First-principles data

| Compound | Symmetry | Method | Result |
|---|---|---|---|
| K6InO4 | P63mc | r²SCAN | nearest neighbours (In–O) 2.10 Å; nearest neighbours (K–O) 2.69 Å |
| Cs2Zn3NpF12 | R-3m, no. 166 | r²SCAN | nearest neighbours (Zn–F) 1.97 Å; nearest neighbours (Np–F) 2.18 Å; nearest neighbours (Cs–F) 3.19 Å |